Computed values

With MACE-MPA-0 (machine-learned potential), we obtain for TiRhCu intermetallic (#15) (+1.5% biaxial strain in the (010) plane) (remark: without LO-TO splitting) a maximum zone-center phonon frequency (no LO-TO splitting) of 248 cm⁻¹.
With r2SCAN meta-GGA, we obtain for TiNi₂ intermetallic (#227) (+1.6% uniaxial strain along [001]) (remark: without LO-TO splitting) a maximum zone-center phonon frequency (no LO-TO splitting) of 408 cm⁻¹.
With DFT (PBEsol), we obtain for WMoRu₆ intermetallic (#187) (remark: without LO-TO splitting) a maximum zone-center phonon frequency (no LO-TO splitting) of 244 cm⁻¹.
With DFT (PBEsol), we obtain for strontium scandium oxide (Sr₂Sc₂O₅) (#123) (remark: without LO-TO splitting) a maximum zone-center phonon frequency (no LO-TO splitting) of 773 cm⁻¹.